Calculated properties

formula  symmetry  system  functional  C_Q(¹¹⁵In) [MHz]  local spin population from Voronoi analysis [electrons]
bixbyite In2O3  Ia-3  Ir on In's site, charge +2, spin 1, on the In site with 6 O at a mean 2.18 Å, about Ci symmetry, nucleus: In with 6 O at 2.10 to 2.37 Å, 3.37 Å from the atom with the most spin, mean of 2 alike  PBEsol on HSE06 geometries  -158  0.014